With SevenNet-0+D3(BJ) (machine-learned potential), we obtain for Sn substituting for Sc in ScAlO3 perovskite (Pnma) (1 in 8) a substitution energy of 6.38 eV.

With DFT-PBEsol, we obtain for a (001) slab of ZnAs₂ (P2₁/c, no. 14) (11.7 Å thick) a surface energy σ of 0.64 J m-2.

With rSCAN, we obtain for the point defect Cl_Br in CsScMnBr₆ (P312, no. 149) (16.7% Cl doping) a net spin magnetic moment per cell of 5 μB and a maximum local spin moment of 4.486 μB.

Calculations on the neutral point defect As_Ga (site 2 of 3) in Ga₃P₂As (Cc, no. 9) (periodic cell with 36 atoms) with DD-RSH-CAM yield a calculated gap between the highest occupied and lowest unoccupied levels of 0.838 eV.

With DFT-r2SCAN, we obtain for a (101̄0) slab of Li₃CeSb₂ (P3̄m1, no. 164) (3.9 Å thick) a magnetic moment per atom of 0.17 μ_B/atom.

With PBEsol+DMFT, we obtain for a (0001) slab of MgMn₂F₆ (R3̄, no. 148) (10.1 Å thick) a largest persistent d-electron local moment in the paramagnet of 4.920 μB and a largest instantaneous d-shell moment m_inst of 4.928 μB.

With DFT-PBEsol, we obtain for Fr₅PtPoO₂ (P4/mmm, no. 123) (remark: doubtful: the average over energy may be far from the value at the Fermi level itself, and can even change the other way) a mean density of states in a window of roughly ±0.4 eV centred on EF of 0.575 states/eV per atom.

Calculations on the neutral point defect Vac_Cl in a sheet of LaH₂Cl (periodic cell with 72 atoms) with WC yield a net spin magnetic moment per cell of 1 μB and a maximum local spin moment of 0.238 μB.

With SevenNet-0 (machine-learned potential), we obtain for Zn substituting for Cu in GdAuCu4 (F-43m) (1 in 16) a substitution energy of -0.12 eV.

Calculations on a (001) film of Ta3Mo4 (about 11 Å thick ({100} on the underlying cubic axes), with Nb for the outermost Mo) with DFT-HSE06 (remark: doubtful) yield a work function φ of 4.11 eV.

Calculations on the neutral point defect Vac_P (site 2 of 4) in Ta₃NbP₄ (Pmm2, no. 25) (relative to the pure elements, supercell of 32 atoms) with DFT-PBEsol yield a defect formation enthalpy ΔHf of 4.49 eV.

Calculations on a (001) slab of RaAg₂SiSe₄ (I222, no. 23) (12.5 Å thick) with HLE16 yield an ionisation energy of 6.24 eV.

Calculations on a neutral Sc-on-Y antisite in YScTe (P4/nmm) (24-atom cell, from the pure elements) with DFT-r2SCAN yield a defect formation enthalpy ΔHf of 0.53 eV.

With vdW-DF3-opt2, we obtain for Cu₈GaAl₂ (P1̄, no. 2) a mean density of states in a window of roughly ±0.4 eV centred on EF of 0.276 states/eV per atom.

Calculations on Ir substituting for Zr in ZrS (P4/nmm) (1 in 16) with DFT (LDA) (remark: doubtful: the cells may differ in a second way, such as a distortion that only some of them made, so their differences needn't come from the stated change) yield a mean density of states in a window of roughly ±0.4 eV centred on EF of 0.533 states/eV per atom.

Calculations on a (110) slab of HfMnIrRh (F4̄3m, no. 216) (4.4 Å thick) with DFT (LDA) (remark: doubtful: it includes the strain energy of another functional's geometry) yield a surface energy σ of 2.48 J m-2.